ZnCd$_2$Se$_3$ (I-4m2, tetragonal) by PBEsol → single-crystal elastic constant C13 48.97 GPa, single-crystal elastic constant C33 72.86 GPa, single-crystal elastic constant C44 25.57 GPa, polycrystalline Poisson's ratio ν (Hill average) 0.351, isotropic aggregate V$_P$ 3.806 km/s, isotropic aggregate V$_S$ 1.821 km/s